Formula  Symmetry  Method  Magnetization M [μB/atom]
GdZnAl  P6₃/mmc  DFT (r2SCAN)  2.53
RbPO₃  Pnma  hybrid DFT (HSE06)  0.00